Simulation summary

Q: What does DFT (PBEsol) give for Mg2InVO6 in R3?
A: The lowest optical phonon at the zone centre (negative if imaginary) is 129.5 cm⁻¹, the mean electronic relative permittivity is 5.371 and the long-wavelength refractive index (mean over directions) is 2.318.

Q: What does rev-vdW-DF2 give for SnAsSe in Pnna (on the lattice of GeAsSe)?
A: The theoretical band gap is 0.82 eV.

Task: estimate the PET-OMat-S (machine-learned potential) result for Ni<sub>2</sub>AuZn in P4/mmm (at 7.5 GPa).
Answer: volume 12.7 Å³ per atom

Q: What does mBJ give for Pb<sub>7</sub>SnS<sub>8</sub> in Fm-3m?
A: The mean electron mass is 0.21 electron masses.

Q: What does DFT (PBEsol) give for Cr<sub>2</sub>Ir in Fd-3m (+0.5% biaxial strain in the (001) plane)?
A: The theoretical band gap is 0.00 eV.

Task: estimate the DFT (PBEsol) result for CuGaTi<sub>2</sub>O<sub>6</sub> in R3.
Answer: volume 10.1 Å³ per atom

Task: estimate the r2SCAN+rVV10 result for MnRh<sub>2</sub>In<sub>4</sub> in P4/mmm.
Answer: density of states within about 0.4 eV of the Fermi level 0.427 states/eV per atom and largest spin moment on one atom 3.921 μB

Task: estimate the rSCAN result for YScO<sub>4</sub> in Cm (+1% biaxial strain in the (001) plane).
Answer: theoretical smallest direct gap 4.092 eV

Q: What does WC give for Cs<sub>2</sub>BaCd<sub>2</sub>Te<sub>4</sub> in C2/m?
A: The theoretical smallest direct gap is 1.406 eV.

Task: estimate the DFT (r2SCAN) result for Ag<sub>3</sub>Au<sub>3</sub>In<sub>2</sub> in C2 (+3% biaxial strain in the (001) plane).
Answer: density of states within about 0.4 eV of the Fermi level 0.299 states/eV per atom and mean in-plane stress, positive in tension 2.346 GPa

Q: What does DFT (r2SCAN) give for Pb2BO3Br in P321?
A: The volume is 20.9 Å³ per atom.

Task: estimate the PET-OMat-S (machine-learned potential) result for AgZn<sub>2</sub>GaSe<sub>4</sub> in Pm.
Answer: energy of formation -0.54 eV per atom

Task: estimate the DFT (r2SCAN) result for In5GaP4Sb2 in Pmm2.
Answer: energy of formation -0.28 eV per atom

Q: What does PBEsol+D3 give for BaSiCl<sub>6</sub> in Fm-3m?
A: The mean electron mass is 0.56 electron masses.

Task: estimate the DFT (PBEsol) result for AgInAl<sub>2</sub>Te<sub>4</sub> in I-4.
Answer: volume 29.4 Å³ per atom

Task: estimate the hybrid DFT (HSE06) result for Ag<sub>4</sub>Cl<sub>2</sub>IBr in Fmm2.
Answer: volume 30.6 Å³ per atom